{"formula": "SnBa4Si3Ge4", "sg": "#1", "xc": "PET-OMat-S (machine-learned potential)", "formation energy [eV per atom]": -0.4}
{"formula": "GaCoSc2", "sg": "#225", "xc": "DFT (PBEsol)", "remark": "not the ground state", "formation energy [eV per atom]": -0.5}
{"formula": "Ag2Te2Se", "sg": "#12", "xc": "hybrid DFT (HSE06)", "remark": "doubtful: it includes the strain energy of another functional's geometry", "formation energy [eV per atom]": 0.0}
{"formula": "TiSe2S", "sg": "#11", "xc": "DFT (r2SCAN)", "remark": "doubtful: it includes the strain energy of another functional's geometry", "formation energy [eV per atom]": -1.0}
{"formula": "BaAlGaO4", "sg": "P63", "xc": "SevenNet-0+D3(BJ) (machine-learned potential)", "formation energy [eV per atom]": -2.7}
{"formula": "V2O5", "sg": "P21/c", "case": "sheet, 1 layer", "xc": "r2SCAN+D3(BJ)", "formation energy [eV per atom]": -2.3}
{"formula": "ZnPtSr", "sg": "#187", "xc": "r2SCAN+rVV10", "formation energy [eV per atom]": -0.7}
{"formula": "MoGe", "sg": "#198", "xc": "PET-OMAD-S (machine-learned potential)", "formation energy [eV per atom]": -0.2}